DFT results

## B2In2N3Sb (Amm2)
PBE results
avg. NN distance r_NN: 1.752 Å
a: 2.882 Å
mean In-site bond distance (CN = 2): 2.120 Å

## O2Zr (P4_2/nmc), +2% strain along [100], no Poisson relaxation
PBEsol results
avg. NN distance r_NN: 2.082 Å
minimum first-shell distance around O: 2.075 Å
largest O–ligand distance in the first coordination shell: 2.095 Å